First-principles data

compound  symmetry  system  method  remark  solute-vacancy binding energy (positive if they attract) [eV]
RuAl  Pm-3m, No. 221  vanadium diffusing by the vacancy mechanism, starting from V on Ru's site and a vacancy of Ru, whose lowest pair has V moved to Al's site  DFT-r2SCAN  not checked against measurements; the host rearranges differently round the pair and the lone vacancy  0.69
VN  P-6m2, No. 187  Bi diffusing by the vacancy mechanism, on V's site, paired with a vacancy of V  optB86b-vdW on r2SCAN geometries  not checked against measurements; a structure wasn't relaxed in its final electronic state  1.12
Ru2Al3  I4/mmm, No. 139  Sc diffusing by the vacancy mechanism, on Al's site, paired with a vacancy of Al  optB86b-vdW on r2SCAN geometries  not checked against measurements  0.05
HfC  Fm-3m, No. 225  Ir diffusing by the vacancy mechanism, on Hf's site, paired with a vacancy of Hf  DFT-r2SCAN  not checked against measurements  1.32
NbN  P-6m2, No. 187  Sc diffusing by the vacancy mechanism, on Nb's site, paired with a vacancy of Nb  DFT-r2SCAN  not checked against measurements  0.60
RhAl  Pm-3m  Ru migration by the vacancy mechanism, on Rh's site, paired with a vacancy of Rh  PBEsol on r2SCAN geometries  not checked against measurements  -0.06
Ti2AlN  P6_3/mmc, No. 194  Au diffusing by the vacancy mechanism, on Al's site, paired with a vacancy of Al  DFT-r2SCAN  not checked against measurements  0.11
NbSi2  P6_222, No. 180  Ta diffusing by the vacancy mechanism, on Nb's site, paired with a vacancy of Nb  optB86b-vdW on r2SCAN geometries  not checked against measurements  0.00
MoC  P-6m2, No. 187  Fe diffusing by the vacancy mechanism, on C's site, paired with a vacancy of C  DFT-r2SCAN  not checked against measurements  0.27
RuSi  Pm-3m, No. 221  Sc diffusing by the vacancy mechanism, on Ru's site, paired with a vacancy of Ru  RPBE on r2SCAN geometries  not checked against measurements; may not be converged with the cell's size  0.38
Ni2Al3  P-3m1, No. 164  Ir diffusing by the vacancy mechanism, on Ni's site, paired with a vacancy of Ni  DFT-r2SCAN  not checked against measurements  0.11
NbC  Fm-3m, No. 225  In diffusing by the vacancy mechanism, on Nb's site, paired with a vacancy of Nb  optB86b-vdW on r2SCAN geometries  not checked against measurements  -0.14